r2SCAN+rVV10 gives wurtzite Ga$_{0.67}$Sc$_{0.33}$N(0001) sandwiched between short-circuited W-terminated WN(0001) electrodes (8 cation planes thick, ordered alloy with zigzag chains of the rarer cation, NiAs-type WN strained to fit the film, single domain, at the interface that the polarization points away from) (remark: not checked against measurements; an interface reacted) a d(outermost film cations–first electrode plane) of 2.49 Å, a buckling Δz of the first electrode plane of 0.10 Å, a net charge of the nearer electrode half by Bader partitioning, normalised to interface area of 8.58 e/nm², a mean QTAIM charge of the outermost N atoms in the film of -1.44 e and a z(outermost N) − z(outermost cations) in the film (z pointing outward) of 1.27 Å.